Computed values

kappa-Zr$_9$Mo$_4$Ni
functional: r2SCAN
Zr 4d contribution to N(E$_F$) in states per eV per Zr atom: 0.78
Mo 4d contribution to N(E$_F$) in states per eV per Mo atom: 0.79
Ni 3d contribution to N(E$_F$) in states per eV per Ni atom: 0.31

BaCrOsO6 (P312)
functional: r2SCAN
Cr-projected spin moment magnitude from a calculation with spin-orbit coupling: 2.04 Bohr magnetons
Os-projected spin moment magnitude from a calculation with spin-orbit coupling: 0.72 Bohr magnetons